First-principles data

Task: estimate the LDA result for a neutral Mo vacancy in CrMo4 (space group I4/m) (25-atom supercell).
Answer: N(E) within ~0.4 eV of E_F 0.727 states/eV per atom

Q: What does r2SCAN+rVV10 give for Co8MoW2Nb (space group P-4m2)?
A: The N(E) within ~0.4 eV of E_F is 1.037 states/eV per atom, the spin polarization P close to the Fermi level is -23.09 % and the largest local spin magnetic moment μ_spin is 1.889 μB.

Q: What does r2SCAN+rVV10 give for a neutral Co vacancy in TaCo2LaBa2O8 (space group P4/mmm) (28-atom supercell) (remark: doubtful: the run may have ended in a false, metastable or unconverged electronic or spin state)?
A: The N(E) within ~0.4 eV of E_F is 0.172 states/eV per atom, the spin polarization P close to the Fermi level is -73.91 %, the net spin magnetisation per cell is 7.845 μB and the largest local spin magnetic moment μ_spin is 2.401 μB.

Q: What does r²SCAN give for a neutral Pt vacancy in PtIrSi (space group F-43m) (48-atom supercell)?
A: The N(E) within ~0.4 eV of E_F is 0.341 states/eV per atom.

Q: What does r2SCAN+rVV10 give for PdNi7GeSi7 (space group Pm)?
A: The N(E) within ~0.4 eV of E_F is 0.274 states/eV per atom.

Q: What does GGA-PBEsol give for Rh2Mo (space group Pnma)?
A: The N(E) within ~0.4 eV of E_F is 0.676 states/eV per atom.

Q: What does LDA give for Ta incorporated on the Co sublattice in L21 AlCo2Ti (1 of 16 replaced)?
A: The N(E) within ~0.4 eV of E_F is 0.855 states/eV per atom, the spin polarization P close to the Fermi level is 2.22 %, the net spin magnetisation per cell is 1.566 μB and the largest local spin magnetic moment μ_spin is 0.250 μB.

Task: estimate the r²SCAN result for Co3FeV4Ta4 (space group P422).
Answer: N(E) within ~0.4 eV of E_F 1.080 states/eV per atom and E_mix (ref. TaVCo and TaVFe, both P4/nbm) -0.961 meV atom⁻¹

Q: What does r²SCAN give for neutral La on the Y site (site 3 of 5) in ZrY14La (space group P4/mmm) (32-atom supercell)?
A: The N(E) within ~0.4 eV of E_F is 1.538 states/eV per atom.

Q: What does BEEF-vdW give for Sn2RhIrMg4 (space group P-6m2)?
A: The N(E) within ~0.4 eV of E_F is 0.389 states/eV per atom.

Task: estimate the GGA-PBEsol result for As substituting for Si (13-fold site) in Zr5Si4 (space group P63/mcm) (1 in 16).
Answer: N(E) within ~0.4 eV of E_F 0.476 states/eV per atom

Q: What does r²SCAN give for a neutral W vacancy in WNb3Ta4 (space group P4/mmm) (32-atom supercell)?
A: The N(E) within ~0.4 eV of E_F is 1.209 states/eV per atom.

Task: estimate the PBEsol+SOC result for Bi2EuO4Br (space group P4/mmm).
Answer: N(E) within ~0.4 eV of E_F 0.617 states/eV per atom, largest local spin magnetic moment μ_spin 5.959 μB and maximum absolute site-resolved orbital moment m_orb 0.908 μB

Q: What does r2SCAN+rVV10 give for Be incorporated on the Al sublattice (site 1 of 2) in D022 Al3Nb (Be doping level: 6.67%)?
A: The N(E) within ~0.4 eV of E_F is 0.224 states/eV per atom.

Task: estimate the GGA-PBEsol result for NiNa2H4 (space group I4/mmm).
Answer: N(E) within ~0.4 eV of E_F 0.158 states/eV per atom

Q: What does HSE06 give for Cd incorporated on the Pd sublattice (site 2 of 3) in Pd5Zr3 (space group P4/mmm) (1 of 20 replaced)?
A: The N(E) within ~0.4 eV of E_F is 0.428 states/eV per atom.